the reaction Mo((CH3)3CN)2(N(CH3)2)2* + O* → Mo(CH3C(CH2)(CH3)N)((CH3)3CN)(N(CH3)2)2* + OH* on Mo(111); r2SCAN+rVV10//rev-vdW-DF2 (remark: the same calculation in rev-vdW-DF2 missed its lab check); activation barrier from the separately adsorbed reactants 0.85 eV
unimolecular decomposition of BHI₂(g) to BHI(g) and I(g); CCSD(T)//ωB97X-D3(BJ) (remark: not checked against measurements); bond dissociation energy at 0 K 3.46 eV
amorphous Si3N4 with 4.3 NH2 and 4.3 NH per nm², reaction [C4H10N]H* + Ru(EtCp)2 → [C4H10N]Ru(EtCp)* + EtCpH (Ru(EtCp)2 = bis(ethylcyclopentadienyl)ruthenium) at a full inhibitor layer of butylamine (bound by BuNH2 → C4H11N*; 1.7 per nm²), less one molecule per cell,, 1.16 nm² cell; optB88-vdW//r2SCAN+rVV10 (remark: not checked against measurements; from a constrained structure, not a true saddle; its edge-sharing tetrahedra may be unusually reactive; one patch of a glass that a learned potential made; the slab has a lower form); transition-state energy (relative to the separated reactants) 3.57 eV; activation barrier (from the adsorbed state) 4.89 eV
alpha-Al2O3 in R-3c, interstitial C, charge 0, atom: C with 1 O at 1.31 Å and 2 Al at 1.91 to 1.96 Å, part of the defect; r2SCAN ΔSCF (remark: such values missed their lab check; less sure, as charge may have moved towards the hole); core-level C 1s binding-energy shift (relative to C on Al's site at charge +1) -7.28 eV; final-state (screening) part of the C 1s shift (relative to C on Al's site at charge +1) -0.20 eV
clean platinum (111) versus OH-terminated amorphous SiO₂ (4.1 OH/nm²), initial uptake of tricarbonyl(trimethylenemethane)ruthenium after the inhibitor butanethiol (100 Pa; a layer with a one-molecule gap in each cell wherever it stays), precursor at 10 Pa; transition-state theory on optB88-vdW//r2SCAN+rVV10 (no better than guessing on published processes) (remark: r2SCAN+rVV10 missed its lab check on sticking probabilities; first steps on ideal surfaces, not a film's selectivity; one patch of a glass that a learned potential made; the limits are for a further step that takes 1 s or no time; the reference surface relaxed to a lower form; the slab has a lower form; this approach missed its lab check on selectivity; uptake on Pt(111) is rough); lower limit of log10 of the uptake rate on Pt(111) over that on SiO2 (150 °C) -8.3; lower limit of log10 of the uptake rate on Pt(111) over that on SiO2 (250 °C) -6.9; lower limit of log10 of the uptake rate on Pt(111) over that on SiO2 (350 °C) -5.8; upper limit of log10 of the uptake rate on Pt(111) over that on SiO2 (150 °C) -0.7; upper limit of log10 of the uptake rate on Pt(111) over that on SiO2 (250 °C) 1.5; upper limit of log10 of the uptake rate on Pt(111) over that on SiO2 (350 °C) 3.3
glassy InGaZnO₄, O atom (bonded to 1 In, 1 Ga and 1 Zn; 2.06 Å from the defect) at interstitial H (charge -1; as a hydroxyl; nearest metals Ga at 2.4 Å, Zn at 2.7 Å, In at 2.7 Å, Ga at 2.9 Å and Ga at 3.0 Å); r²SCAN (remark: not checked against measurements; a learned potential made the glass; metals trap two of the electrons, and in HSE06 such forms are almost never as stable as charge +1; includes a lasting rearrangement of the glass; without the cell's charged background, about 0.2 eV higher per unit of positive charge; with the core hole its sign may differ); initial-state O 1s binding-energy shift (relative to its element's mean in the defect-free film) 0.09 eV; initial-state O 1s binding-energy shift (relative to the same atom without the defect) 0.04 eV
HfO₂ with an amorphous structure, one Ar atom; rev-vdW-DF2 on r2SCAN+rVV10 geometries (remark: not checked against measurements; a learned potential made the glass); solution energy at the lowest site (from the free gas, negative if bound, median over 5 cells) 1.72 eV
gas-phase dissociative ionization e⁻ + TiEt → Ti + C2H5⁺ + 2 e⁻; CCSD(T)//ωB97X-D3(BJ) (remark: not checked against measurements; a ground state's spin is unsure); thermochemical threshold energy at 0 K 9.85 eV